Calculated properties

Zr4ON3 (Cmmm) by DFT-r2SCAN → percent a-axis strain at 1% volumetric strain 0.33, per cent change in b-axis length for a unit-cell volume change of 1 per cent 0.34, relative change in cell parameter c (%) for a relative volume change of 1% 0.33
CuGePS (R3m) by DFT-r2SCAN → percent a-axis strain at 1% volumetric strain 0.36, relative change in cell parameter c (%) for a relative volume change of 1% 0.29
Ca3Al3NbSi2O14 (P321) by DFT-r2SCAN → percent a-axis strain at 1% volumetric strain 0.41, relative change in cell parameter c (%) for a relative volume change of 1% 0.19
MgPtSi (Pnma) by DFT-r2SCAN → percent a-axis strain at 1% volumetric strain 0.50, per cent change in b-axis length for a unit-cell volume change of 1 per cent 0.35, relative change in cell parameter c (%) for a relative volume change of 1% 0.15
EuOs2P2 (I4/mmm) by DFT-r2SCAN → percent a-axis strain at 1% volumetric strain 0.06, relative change in cell parameter c (%) for a relative volume change of 1% 0.88
ordered In0.5Ga0.5N (Pmc2_1) by DFT-r2SCAN → percent a-axis strain at 1% volumetric strain 0.37, per cent change in b-axis length for a unit-cell volume change of 1 per cent 0.32, relative change in cell parameter c (%) for a relative volume change of 1% 0.32
BiMg2O2(AsO4) (Cmcm) by DFT-r2SCAN → percent a-axis strain at 1% volumetric strain 0.28, per cent change in b-axis length for a unit-cell volume change of 1 per cent 0.52, relative change in cell parameter c (%) for a relative volume change of 1% 0.20
palmierite-type Ba3Nb2O8 (R-3m) by DFT-r2SCAN → percent a-axis strain at 1% volumetric strain 0.46, relative change in cell parameter c (%) for a relative volume change of 1% 0.08
Te2O3F2 (P-1) by r2SCAN+rVV10 → percent a-axis strain at 1% volumetric strain 0.44, per cent change in b-axis length for a unit-cell volume change of 1 per cent 0.24, relative change in cell parameter c (%) for a relative volume change of 1% 0.28
Sn2OF5 (C2/m) by DFT-r2SCAN → percent a-axis strain at 1% volumetric strain 0.35, per cent change in b-axis length for a unit-cell volume change of 1 per cent 0.18, relative change in cell parameter c (%) for a relative volume change of 1% 0.54
TlBa2YCu2O7 (P4/mmm) by DFT-r2SCAN → percent a-axis strain at 1% volumetric strain 0.24, relative change in cell parameter c (%) for a relative volume change of 1% 0.52
MnP2O6 (C2/c) by r2SCAN+U → percent a-axis strain at 1% volumetric strain 0.56, per cent change in b-axis length for a unit-cell volume change of 1 per cent 0.15, relative change in cell parameter c (%) for a relative volume change of 1% 0.37
stannite-type Cu2HgSnTe4 by r2SCAN+rVV10 → percent a-axis strain at 1% volumetric strain 0.34, relative change in cell parameter c (%) for a relative volume change of 1% 0.31
Fe3Ni4 (Immm) by DFT-r2SCAN → percent a-axis strain at 1% volumetric strain 0.35, per cent change in b-axis length for a unit-cell volume change of 1 per cent 0.25, relative change in cell parameter c (%) for a relative volume change of 1% 0.41
SiO2 (Ibam) by DFT-r2SCAN → percent a-axis strain at 1% volumetric strain 0.61, per cent change in b-axis length for a unit-cell volume change of 1 per cent 0.29, relative change in cell parameter c (%) for a relative volume change of 1% 0.10
AgCrS2 (R3m) by DFT-r2SCAN → percent a-axis strain at 1% volumetric strain 0.40, relative change in cell parameter c (%) for a relative volume change of 1% 0.20
MgMnSe2 (P-4m2) by r2SCAN+rVV10 → percent a-axis strain at 1% volumetric strain 0.34, relative change in cell parameter c (%) for a relative volume change of 1% 0.32
kappa-AlF3 by DFT-r2SCAN → percent a-axis strain at 1% volumetric strain 0.35, relative change in cell parameter c (%) for a relative volume change of 1% 0.30
GdZnSn2 (P4/nmm) by DFT-r2SCAN → percent a-axis strain at 1% volumetric strain 0.26, relative change in cell parameter c (%) for a relative volume change of 1% 0.49
TmRuSi (Pnma) by DFT-r2SCAN → percent a-axis strain at 1% volumetric strain 0.35, per cent change in b-axis length for a unit-cell volume change of 1 per cent 0.27, relative change in cell parameter c (%) for a relative volume change of 1% 0.38
Sc3VO6 (R-3) by r2SCAN+U → percent a-axis strain at 1% volumetric strain 0.31, relative change in cell parameter c (%) for a relative volume change of 1% 0.39
La3Ni2B2N3 (I4/mmm) by DFT-r2SCAN → percent a-axis strain at 1% volumetric strain 0.35, relative change in cell parameter c (%) for a relative volume change of 1% 0.30
Ba5PN5 (C2/m) by DFT-r2SCAN → percent a-axis strain at 1% volumetric strain 0.23, per cent change in b-axis length for a unit-cell volume change of 1 per cent 0.15, relative change in cell parameter c (%) for a relative volume change of 1% 0.59
ZnAl2GeN4 (I-42m) by DFT-r2SCAN → percent a-axis strain at 1% volumetric strain 0.34, relative change in cell parameter c (%) for a relative volume change of 1% 0.33